* calcium zinc beryllium selenide CaZn₁₅Be₁₆Se₃₂ [No. 82]: B3LYP net spin moment 0.00 μB/atom
* (112̄) Gd₃O₃₆SbTa₁₂ surface [No. 8]: DFT-r2SCAN specific surface energy 1.39 J m-2
* Bi16Sc15ZrS48 [R3], (1-11) surface: DFT-r2SCAN specific surface energy 0.65 J m-2
* strontium thioaluminate (SrAl₂S₄) [No. 70], Sn_{Al}: the study of a defect in HSE06 (with r²SCAN's lattice and size correction) EC − ED (HSE06) 2.14 eV, HSE06 acceptor ionisation energy of the defect, measured from the top of the valence band 2.67 eV, HSE06-calculated depth ΔE of the deepest defect level from the closer of Ec and Ev 2.14 eV
* sodium zinc orthosilicate (Na₂ZnSiO₄) [No. 7]: DFT-HSE06 theoretical Eg^dir 5.23 eV, density ρ 3.35 g/cm3, E_compound − E_competing phases -25 meV atom⁻¹ [experiment: density 3.4 g/cm³ (single crystal)]
* calcium silver vanadium oxide Ca₁₂AgV₇O₃₂ [No. 1]: DFT-HSE06 theoretical band-gap energy 2.31 eV
* bismuth zinc oxide BiZnO₃ [No. 146], (112̄0) facet: band alignment in G0W0 (on r²SCAN's bands) (remark: from the mean of two faces 0.4 eV apart) ionization energy (G0W0) 6.63 eV, EA (G0W0, most stable surface) 5.09 eV
* platinum selenide Pt₂Se₃ [No. 166]: r²SCAN+rVV10 E_f -0.40 eV atom⁻¹
* Li₄Nb₂Ni₃O₁₆Sn₃ [No. 8]: r²SCAN+U density ρ 5.38 g/cm3, E_compound − E_competing phases 40 meV atom⁻¹
* Mg4Hg3Sn [P4/mmm], (110) surface: DFT-r2SCAN specific surface energy 0.56 J m-2
* delta-GaSe [P63mc], (0001) surface: r²SCAN+rVV10 specific surface energy 0.13 J m-2
* stannite CuInSe₄Zn₂: the study of doping limits (r²SCAN, against HSE06's band edges) n-type pinning energy below the CBM 0.17 eV, VBM-referenced Fermi energy at the hole-doping limit 0.30 eV, doping limit (lesser of n-type and p-type) 0.17 eV
* Pd15InB8 [Cm], dilute In solute: DFT-r2SCAN enthalpy of solution of the dopant 1.11 eV, dissolution energy per dopant atom at saturation 2.25 eV, change in supercell volume induced by a single dopant atom 6.6 Å^3, binding energy E_bind between a dopant atom and a vacancy 1.18 eV
* Y4BiTe3 [I4/mmm]: r²SCAN+rVV10 elongation of the Wulff shape 1, flatness of the Wulff polyhedron 1.106, surface area fraction of the dominant form on the equilibrium crystal shape 64 %, area-weighted mean surface energy from the Wulff construction 0.59 J m-2, energy of formation for a particle 5 nanometres in size -1.295 eV atom⁻¹
* ZrTiIr intermetallic [No. 129]: DFT-r2SCAN atomic volume 17.3 Å3/atom
* barium indium aluminum telluride BaInAlTe₄ [No. 23], (010) facet, slab: large: the study of adsorption in HSE06 (starting from r²SCAN's structures) adsorption energy E_ads of H at the HSE06 level 1.34 eV
* Hf3As [C2/c], (11-2) surface: DFT-r2SCAN work function Φ 3.81 eV
* V2O2(OH)3 [Cm]: r²SCAN+U+rVV10 atomic volume 8.5 Å3/atom
* CNTa₄ [No. 12], chromium dissolved at low concentration: DFT-r2SCAN chromium heat of solution 0.77 eV, solution energy of Cr at the solubility limit 0.77 eV, misfit volume of Cr -3.0 Å^3
* lanthanum zinc germanide La₂ZnGe₃ [No. 44]: DFT-r2SCAN E_f -0.80 eV atom⁻¹
* MnAl4 [I4/m]: DFT-r2SCAN average formation energy E_f for a vacancy set 0.99 eV
* copper beryllium tin telluride Cu₂BeSnTe₄ [No. 82]: HSEsol E_f -0.30 eV atom⁻¹
* ScCuAl intermetallic [No. 38]: DFT-r2SCAN density ρ 4.63 g/cm3, E_compound − E_competing phases 47 meV atom⁻¹, cohesion energy 4.28 eV atom⁻¹, total density of states (TDOS) at EF 0.70 per eV per atom
* NiRhSn₄ intermetallic [No. 97], (100) facet, spin-paired calculation: DFT-r2SCAN specific surface energy 0.71 J m-2